Computed values

reaction RuCp(CO)2* → Ru(CO)2* + (Cp)* on Ru(10-11)
functional: RPBE//rev-vdW-DF2
remark: a much lower path may exist; DFT didn't follow the whole path
activation barrier from the adsorbed reactant: 1.57 eV

the reaction Si3H8* → SiH3SiHSiH3* + H* on Si-terminated tetragonal MoSi2(112) precovered with 8.1 Cl per nm², 1.24 nm² cell
functional: rev-vdW-DF2
remark: this method missed its lab check on clean surfaces' barriers; the surface itself rearranges; the layer has a lower arrangement that the search missed; the layer rearranges into a higher form than its reference, and a lower one may exist; may include a further rebuilding of the surface
activation barrier from the adsorbed reactant: 1.88 eV

dissociation of adsorbed Co(CO)3(NO) into adsorbed Co(CO)3 and NO on the Co/Si-terminated CoSi(100) surface bearing 12.8 H atoms per nm², cell cross-section 1.17 nm^2
functional: optB88-vdW//rev-vdW-DF2
remark: the same calculation in rev-vdW-DF2 missed its lab check on clean surfaces' barriers; the layer rearranges into a higher form than its reference, and a lower one may exist; an adsorbed state may be short-lived; it may split as it lands; only an estimate, as no saddle converged; further bonds break past the saddle
activation barrier from the adsorbed reactant: 0.74 eV

reaction Ni(CO)4* → Ni(CO)3* + CO* on Ni-terminated δ-Ni2Si(100) (axes b < a < c) precovered with 7.6 H per nm², cell cross-section 1.05 nm^2
functional: rev-vdW-DF2
remark: this method missed its lab check on clean surfaces' barriers; the layer rearranges into a higher form than its reference, and a lower one may exist; an adsorbed state may be short-lived; it may split as it lands; the barrier may be too high, as the path starts above the reactants' lowest state
activation barrier from the adsorbed reactant: 0.52 eV

MoO2(acac)2* → MoO(acac)2* + O* on Mo(110) with 14.3 Zn/nm² preadsorbed, 1.75 nm² cell, acac: acetylacetonate
functional: optB88-vdW//rev-vdW-DF2
remark: the same calculation in rev-vdW-DF2 missed its lab check on clean surfaces' barriers
activation barrier from the adsorbed reactant: 1.30 eV
energy of the transition state relative to the gas-phase reactant: -0.65 eV

CHCHCCH(O)CH2CH2CC* → CHCHCCH(O)CH2CHCC* + H* on Rh(100)
functional: optB88-vdW//rev-vdW-DF2
remark: the same calculation in rev-vdW-DF2 missed its lab check
activation barrier from the adsorbed reactant: 1.24 eV

the reaction AlH(CH3)2* → AlH(CH3)* + CH3* on Al-terminated Al3Ti(110) precovered with 15.0 F per nm², 1.4 nm² cell
functional: rev-vdW-DF2
remark: this method missed its lab check on clean surfaces' barriers; the surface itself rearranges; an adsorbed state may be short-lived; the layer has a lower arrangement that the search missed; the barrier may be too high, as the path starts above the reactants' lowest state; the saddle has no imaginary mode on a rigid slab; the layer rearranges into a higher form than its reference, and a lower one may exist; may include a further rebuilding of the surface; the saddle is mainly another motion than the bond's breaking
activation barrier from the adsorbed reactant: 1.58 eV

CH3CH(CH3)OH* → CH3CH(CH3)O* + H* on Ir(111) at a MeCp precoverage of 1.9 nm⁻², cell cross-section 1.61 nm^2
functional: rev-vdW-DF2
remark: this method missed its lab check on clean surfaces' barriers
activation barrier from the adsorbed reactant: 0.58 eV

surface reaction SiH3N(CH3)2* → SiH2N(CH3)2* + H* over PtSi(011), Si-terminated, axes b < a < c, with a preadsorbed F density of 5.1 per nm², cell cross-section 1.58 nm^2
functional: rev-vdW-DF2
remark: this method missed its lab check on clean surfaces' barriers; the surface itself rearranges; the layer rearranges into a higher form than its reference, and a lower one may exist; DFT didn't follow the whole path
activation barrier from the adsorbed reactant: 0.40 eV
energy of the transition state less that on the clean surface, both relative to the gas: 0.74 eV

RuH2(PF3)4* → RuH2(PF3)3* + PF3* on Al-terminated RuAl(100) with 1.9 CH3CH(CH2)CH3 nm⁻² preadsorbed, cell cross-section 1.61 nm^2
functional: optB88-vdW//rev-vdW-DF2
remark: the same calculation in rev-vdW-DF2 missed its lab check on clean surfaces' barriers; an adsorbed state may be short-lived; further bonds break past the saddle
activation barrier from the adsorbed reactant: 0.50 eV

the reaction iPr-amd* → CH3CH(CH3)NC(CH3)NC(CH3)CH3* + H* on Al-terminated Ni2Al3(10-11), iPr-amd: N,N'-diisopropylacetamidinate
functional: RPBE//rev-vdW-DF2
activation barrier from the adsorbed reactant: 1.61 eV

cyclo[CH2CH2CH2CH2CH2CH2CHCH]* → cyclo[CH2CH2CH2CHCH2CH2CHCH]* + H* on the Al/Cu-terminated η2-CuAl(001) surface (axes b < c < a)
functional: r2SCAN+rVV10//rev-vdW-DF2
remark: the same calculation in rev-vdW-DF2 missed its lab check
activation barrier from the adsorbed reactant: 2.18 eV
energy of the transition state relative to the gas-phase reactant: 0.83 eV